According to DD-RSH-CAM, an Al_{Zn} center in orthorhombic Sr2ZnPdO5 in Cmc21, #36 has a (1+/0) defect level above the top of the valence band of 1.99 eV and a donor ionization energy (1+/0) of 0.96 eV.
At the HSE level, a Sn_{Zn} center in ilmenite-type ZnSnO3 in R-3, #148 (remark: further charges may be stable) shows a (2+/1+) defect level above the top of the valence band of 3.29 eV, a (2+/1+) defect level below the bottom of the conduction band of 0.07 eV, a (1+/0) defect level above the top of the valence band of 3.34 eV and a donor ionization energy (1+/0) of 0.02 eV.
According to HSE, F on O's site next to S on O's site in beta-Ga2O3 in C2/m (remark: the host may rearrange around F_O–S_O(+5); F_O–S_O(+5) may not be converged) has a (5+/3+) defect level above the top of the valence band of 0.94 eV and a (5+/3+) defect level below the bottom of the conduction band of 3.24 eV.
At the HSE level, a V_{Sr} center in monoclinic Sr3B2S6 in C2/c, #15 (Wyck. 4e, frac. coords [0, 0.02, 0.25]) shows a (0/2-) defect level above the top of the valence band of 1.07 eV and a (0/2-) defect level below the bottom of the conduction band of 2.23 eV.
According to HSE, Mg_{Al}–V_{Al} in θ-Al2O3 (remark: the host may rearrange around Mg_Al–v_Al(+1); Mg_Al–v_Al can rearrange into a lower defect) has a (1+/1-) defect level above the top of the valence band of 1.03 eV and a (1+/1-) defect level below the bottom of the conduction band of 5.54 eV.
According to r2SCAN with HSE06 band edges, a Cr_{Ge} center in phenacite-type Ge3N4 has a (2+/1+) defect level above the top of the valence band of 0.23 eV, a (2+/1+) defect level below the bottom of the conduction band of 3.47 eV, a (1+/0) defect level above the top of the valence band of 1.26 eV, a donor ionization energy (1+/0) of 2.45 eV, an acceptor ionization energy (0/1-) of 3.07 eV and a (0/1-) defect level below the bottom of the conduction band of 0.63 eV.
According to r²SCAN, Mg_{Hf}–Y_{Hf} in monoclinic ordered Hf0.5Zr0.5O2 in Pc, #7 (alloy in an ordered configuration) (remark: Mg_Hf–Y_Hf(-3) can rearrange into a lower defect; Mg_Hf–Y_Hf can rearrange into a lower defect) has a (1-/3-) defect level above the top of the valence band of 0.78 eV.
At the r2SCAN with HSE06 band edges level, P on Si's site in Zn2GeSiN4 in I-4 shows a (1+/0) defect level above the top of the valence band of 3.96 eV and a donor ionization energy (1+/0) of 0.04 eV.
According to HSE, a Pt_{Ti} center in rutile TiO2 in P42/mnm, #136 has a (1-/2-) defect level above the top of the valence band of 3.13 eV and a (1-/2-) defect level below the bottom of the conduction band of 0.28 eV.
According to r2SCAN with HSE06 band edges, Sb on Mo's site in Mo2O4(P2O7) in Pnma (site 4c at -0.0 0.25 0.22) has a (2+/1+) defect level above the top of the valence band of 1.02 eV, a (2+/1+) defect level below the bottom of the conduction band of 3.19 eV, a (1+/0) defect level above the top of the valence band of 1.76 eV, a donor ionization energy (1+/0) of 2.46 eV, an acceptor ionization energy (0/1-) of 2.77 eV and a (0/1-) defect level below the bottom of the conduction band of 1.45 eV.
At the r2SCAN with HSE06 band edges level, Si vacancy in 15R-SiC in R3m (site 3a at 0 0 0.27) shows a (2+/1+) defect level above the top of the valence band of 1.39 eV, a (1-/2-) defect level above the top of the valence band of 2.61 eV and a (1-/2-) defect level below the bottom of the conduction band of 0.25 eV.
According to DD-RSH-CAM, a H_{i} center in sodalite-type Ca4Al6O13 (remark: further charges may be stable) has a (1+/1-) defect level above the top of the valence band of 6.11 eV and a (1+/1-) defect level below the bottom of the conduction band of 1.88 eV.
According to r2SCAN+rVV10 with HSE06 band edges, interstitial Cl in zinc-blende InP in F-43m has a (1+/1-) defect level above the top of the valence band of 1.07 eV and a (1+/1-) defect level below the bottom of the conduction band of 0.34 eV.
According to r2SCAN with HSE06 band edges, a Cl_{O} center in orthorhombic Li2PdO2 in Immm, #71 (remark: further charges may be stable) has a (1+/0) defect level above the top of the valence band of 2.09 eV and a donor ionization energy (1+/0) of 1.10 eV.
At the HSE level, a P_{Si} center in cubic Ru2HfSi in Fm-3m, #225 shows a (1+/0) defect level above the top of the valence band of 0.84 eV and a donor ionization energy (1+/0) of 0.00 eV.
At the HSE level, Se vacancy in TlSbP2Se6 in P21 (site 2a at 0.09 0.7 0.23) (remark: further charges may be stable) shows a (2+/0) defect level above the top of the valence band of 0.27 eV and a (2+/0) defect level below the bottom of the conduction band of 1.81 eV.
At the HSE level, interstitial H in Nb2O5 in P1 shows a (1+/0) defect level above the top of the valence band of 3.04 eV and a donor ionization energy (1+/0) of 0.01 eV.
At the HSE level, an O_{i} center in sillenite-type Bi12SiO20 shows a (2+/0) defect level above the top of the valence band of 0.82 eV, a (2+/0) defect level below the bottom of the conduction band of 2.79 eV, a (0/2-) defect level above the top of the valence band of 1.54 eV and a (0/2-) defect level below the bottom of the conduction band of 2.06 eV.
According to r2SCAN with HSE06 band edges, a La_{Ba} center in double perovskite Ba2InSbO6 has a (1+/0) defect level above the top of the valence band of 2.61 eV and a donor ionization energy (1+/0) of 0.01 eV.
According to DD-RSH-CAM, a Mg_{i} center in cubic ordered Mg0.75Zn0.25O in P-43m, #215 (remark: further charges may be stable) has a (2+/1+) defect level above the top of the valence band of 5.60 eV and a (2+/1+) defect level below the bottom of the conduction band of 0.89 eV.
According to HSE, a V_{S} center in tetragonal AgGaSiS4 in I-4, #82 has a (2+/0) defect level above the top of the valence band of 0.96 eV, a (2+/0) defect level below the bottom of the conduction band of 2.59 eV, an acceptor ionization energy (0/1-) of 2.22 eV, a (0/1-) defect level below the bottom of the conduction band of 1.34 eV, a (1-/2-) defect level above the top of the valence band of 2.84 eV and a (1-/2-) defect level below the bottom of the conduction band of 0.71 eV.
At the HSE level, Ca vacancy in CaTa2O(P4O13)(P2O7) in C2/m (remark: further charges may be stable) shows a (0/2-) defect level above the top of the valence band of 1.92 eV and a (0/2-) defect level below the bottom of the conduction band of 2.89 eV.
At the HSE level, a V_{Sb} center in trigonal CaZn2Sb2 in P-3m1, #164 (remark: further charges may be stable) shows a (1+/1-) defect level above the top of the valence band of 0.31 eV, a (1+/1-) defect level below the bottom of the conduction band of 0.20 eV, a (1-/2-) defect level above the top of the valence band of 0.37 eV and a (1-/2-) defect level below the bottom of the conduction band of 0.13 eV.
At the HSE level, a F_{O} center in triclinic CaSi2O5 in P-1, #2 (crystallographic site 2i, (x, y, z) = (0.07, 0.2, 0.39)) shows a (1+/1-) defect level above the top of the valence band of 5.20 eV and a (1+/1-) defect level below the bottom of the conduction band of 1.74 eV.